DFT results

PbTiK8O8 (P1) was studied in GGA-PBEsol, where its average nearest-neighbor distance around Ti (CN = 4) equals 1.839 Å.